DFT results

According to DFT (r2SCAN), Ag2TeO4 in C2/m (at 600 K) has a median speed (heat carriers along the worst direction) of 1.4 km/s and a median lifetime (heat carriers along the worst direction) of 2.9 ps.
According to r²SCAN+U, InAlVF6 in P312 (at 300 K) has a median speed (heat carriers along the best direction) of 1.5 km/s and a median lifetime (heat carriers along the best direction) of 1.3 ps.
At the r²SCAN+rVV10 level, K<sub>2</sub>B<sub>2</sub>Se<sub>7</sub> in C2/c (at T = 600 K) shows a median speed (heat carriers along the worst direction) of 1.0 km/s and a median lifetime (heat carriers along the worst direction) of 7.9 ps.
At the r²SCAN+U+rVV10 level, TiOCl in Pmmn (at 300 K) shows a median speed (heat carriers along the worst direction) of 1.8 km/s and a median lifetime (heat carriers along the worst direction) of 54 ps.
At the r²SCAN+rVV10 level, SnTeSe<sub>4</sub> in P2/m (at T = 300 K) shows a median speed (heat carriers along the best direction) of 1.7 km/s and a median lifetime (heat carriers along the best direction) of 12 ps.
According to DFT (r2SCAN), Ca<sub>3</sub>BCNCl<sub>2</sub> in Pnma (at T = 300 K) has a median speed (heat carriers along the worst direction) of 2.3 km/s and a median lifetime (heat carriers along the worst direction) of 4.8 ps.
At the DFT (r2SCAN) level, RbKTl<sub>2</sub>O<sub>2</sub> in Cm (at T = 300 K) shows a median speed (heat carriers along the worst direction) of 1.0 km/s and a median lifetime (heat carriers along the worst direction) of 30 ps.
According to r²SCAN+rVV10, laitakarite (Bi<sub>4</sub>Se<sub>3</sub>) (at T = 300 K) has a median speed (heat carriers along the best direction) of 0.87 km/s and a median lifetime (heat carriers along the best direction) of 15 ps.
According to r²SCAN+rVV10, As<sub>2</sub>P in C2/m (at T = 300 K) has a median speed (heat carriers along the best direction) of 2.4 km/s and a median lifetime (heat carriers along the best direction) of 23 ps.
At the DFT (r2SCAN) level, YbBi2O4Br in P4/mmm (at 300 K) shows a median speed (heat carriers along the worst direction) of 1.4 km/s and a median lifetime (heat carriers along the worst direction) of 39 ps.
At the DFT (r2SCAN) level, KLaPdO3 in C2/m (at 300 K) shows a median speed (heat carriers along the worst direction) of 1.6 km/s and a median lifetime (heat carriers along the worst direction) of 12 ps.
At the r²SCAN+rVV10 level, KSnAsS<sub>5</sub> in Pbam (at T = 300 K) shows a median speed (heat carriers along the best direction) of 1.6 km/s and a median lifetime (heat carriers along the best direction) of 3.2 ps.
At the r²SCAN+U+rVV10 level, KMgMnCl6 in C2/c (at 300 K) shows a median speed (heat carriers along the best direction) of 1.5 km/s and a median lifetime (heat carriers along the best direction) of 2.6 ps.
According to DFT (r2SCAN), RbFe<sub>2</sub>S<sub>3</sub> in Cmcm (at T = 600 K) has a median speed (heat carriers along the best direction) of 2.2 km/s and a median lifetime (heat carriers along the best direction) of 1.4 ps.
According to r²SCAN+U+rVV10, NiCo<sub>3</sub>O<sub>8</sub> in R-3m (at T = 600 K) has a median speed (heat carriers along the best direction) of 4.3 km/s and a median lifetime (heat carriers along the best direction) of 9.0 ps.
At the r²SCAN+U+rVV10 level, InCrF<sub>4</sub> in C2/m (at T = 300 K) shows a median speed (heat carriers along the worst direction) of 0.95 km/s and a median lifetime (heat carriers along the worst direction) of 4.2 ps.